Simulation summary

1. intermediate in the aqueous cleavage of the B-O bond of [B(OH)3-OH]⁻ by H2O2 (keeping its O-O bond), 3 further explicit waters, etchant at 1 mol/L, dissociative path; at this point: with the bond broken and nothing in its place: ωB97M-V/SMD//B3LYP-D4 intrinsic atomic orbital charge on the central B 0.96 e, intrinsic atomic orbital charge on the leaving O -0.82 e